Calculated properties

Ba4Fe3Se10 (P21/c), (010) surface, ending in Se over half a plane of Fe, Se, Se, Ba, Ba and FeSe2, from the bulk band edges by r²SCAN+rVV10 => electron affinity 4.30 eV
Te2O5 (P2_1, monoclinic), F_O, Wyckoff position 2a (0.12, 0.35, 0.49) by HSE06 => transition level above valence band (+1/-1) 2.55 eV, transition level below conduction band (+1/-1) 0.62 eV
Na2Sn(OH)6 (R-3), (01-12) surface, ending in H over O and Na, from the bulk band edges by HSE06 => ionization energy 7.00 eV
tetragonal SrZrO3 (I4/mcm), Li on Sr's site by DD-RSH-CAM (remark: further charges may be stable; The perfect crystal gains by a distortion that a defect or a carrier set off in another calculation, so it is probably unstable at 0 K, and these numbers are for the undistorted form) => transition level above valence band (+1/0) 1.61 eV, transition level below conduction band (+1/0) 4.87 eV, transition level above valence band (0/-1) 1.91 eV, transition level below conduction band (0/-1) 4.57 eV
celestine (SrSO4) (Pnma), interstitial Li by r²SCAN with HSE06 band edges (remark: further charges may be stable) => unpaired electrons (charge +1) 0.00, unpaired electrons (charge 0) 1
wurtzite AlN, Li_Al–Ca_Al pair by HSE06 (remark: the host may rearrange around Ca_Al–Li_Al(+2); the host may rearrange around Ca_Al–Li_Al(+1)) => transition level above valence band (+2/+1) 0.10 eV, transition level below conduction band (+2/+1) 5.50 eV
InIrO4 (P2_1/c, monoclinic), (100) face, terminated by a half layer of O over In by r2SCAN => work function 5.13 eV
AgAsSeO6 (P312, trigonal), (10-10) face, terminated by AgO2 over As, from the bulk band edges by HSE06 => ionization energy 7.92 eV
Be2PN3 (Cmc2_1, orthorhombic), Sc_Be by r²SCAN with HSE06 band edges (remark: further charges may be stable) => transition level above valence band (+1/-1) 5.11 eV, transition level below conduction band (+1/-1) 1.22 eV
wurtzite GaN (P6_3mc, hexagonal), Fe_Ga–As_N pair by r2SCAN => binding energy (positive if they attract) (As_N(+1) + Fe_Ga(0) → As_N–Fe_Ga(+1)) 1.15 eV, binding energy (positive if they attract) (As_N(0) + Fe_Ga(0) → As_N–Fe_Ga(0)) 0.27 eV, binding energy (positive if they attract) (As_N(0) + Fe_Ga(-1) → As_N–Fe_Ga(-1)) 0.44 eV
cubic BAs, As_B–As_B pair by HSE06 => net spin moment (charge +3) 1 μB, net spin moment (charge +1) 1 μB, net spin moment (charge 0) 0 μB
TaS5 (P2_1/m, monoclinic) by r²SCAN+rVV10 => layer thickness between outermost nuclei 4.19 Å, layer spacing in the crystal 6.27 Å, shortest contact between layers 3.57 Å